Simulation summary

When Cu3Be5Fe2O5 (space group P3m1) is calculated with r²SCAN (remark: the magnetic order is undecided), the maximum local moment m_max is 3.07 Bohr magnetons, the saturation magnetic polarisation Js is 0.54 T, the magnitude of the spin polarisation of the Fermi-level density of states is 51 % and the lowest energy among non-FM spin configurations, referenced to FM is 0.0 meV per magnetic atom.
We ran r2SCAN+U on Y2Cu2O5 (space group Pnma) and found that its maximum local moment m_max is 0.62 Bohr magnetons, its saturation magnetic polarisation Js is 0.00 T and its lowest energy among non-FM spin configurations, referenced to FM is -42 meV per magnetic atom.
We ran r²SCAN on CsIrO3 (space group P63/mmc) and found that its maximum local moment m_max is 0.51 Bohr magnetons and its saturation magnetic polarisation Js is 0.00 T.
We ran r2SCAN+U+rVV10 on AlVO3 (space group R-3) (remark: the magnetic order is undecided) and found that its maximum local moment m_max is 1.48 Bohr magnetons and its saturation magnetic polarisation Js is 0.00 T.
When Ti37S40 (space group P-6m2) is calculated with r²SCAN (remark: the magnetic order is undecided), the maximum local moment m_max is 0.16 Bohr magnetons, the saturation magnetic polarisation Js is 0.02 T, the magnitude of the spin polarisation of the Fermi-level density of states is 16 % and the lowest energy among non-FM spin configurations, referenced to FM is 3 meV per magnetic atom.
We ran r²SCAN on HfTi2Ga (space group P-3m1) and found that its maximum local moment m_max is 0.53 Bohr magnetons, its saturation magnetic polarisation Js is 0.00 T and its magnitude of the spin polarisation of the Fermi-level density of states is 0.00 %.
When Zn11Fe6Ti6O32 (space group R3) is calculated with r2SCAN+U, the maximum local moment m_max is 3.92 Bohr magnetons, the saturation magnetic polarisation Js is 0.00 T and the lowest energy among non-FM spin configurations, referenced to FM is -48 meV per magnetic atom.
When Co2ZnSi (space group P4/mmm) is calculated with r²SCAN, the maximum local moment m_max is 0.62 Bohr magnetons, the saturation magnetic polarisation Js is 0.00 T, the magnitude of the spin polarisation of the Fermi-level density of states is 0.00 % and the lowest energy among non-FM spin configurations, referenced to FM is -12.9 meV per magnetic atom.
When K3Co2TaN4 (space group P-1) is calculated with GGA-PBEsol, the maximum local moment m_max is 1.23 Bohr magnetons, the saturation magnetic polarisation Js is 0.00 T and the lowest energy among non-FM spin configurations, referenced to FM is -130 meV per magnetic atom.
When Y7AmB16 (space group P6/mmm) is calculated with r²SCAN, the maximum local moment m_max is 5.80 Bohr magnetons, the saturation magnetic polarisation Js is 0.00 T, the magnitude of the spin polarisation of the Fermi-level density of states is 0.00 % and the lowest energy among non-FM spin configurations, referenced to FM is -29 meV per magnetic atom.
We ran r²SCAN on Ti2Re2AlC3 (space group P63/mmc) (remark: the magnetic order is undecided) and found that its maximum local moment m_max is 0.08 Bohr magnetons, its saturation magnetic polarisation Js is 0.05 T, its magnitude of the spin polarisation of the Fermi-level density of states is 3 % and its lowest energy among non-FM spin configurations, referenced to FM is 3 meV per magnetic atom.
When Co2SbTe2Se (space group P21/c) is calculated with r²SCAN, the maximum local moment m_max is 0.78 Bohr magnetons, the saturation magnetic polarisation Js is 0.10 T, the magnitude of the spin polarisation of the Fermi-level density of states is 99 % and the lowest energy among non-FM spin configurations, referenced to FM is 14 meV per magnetic atom.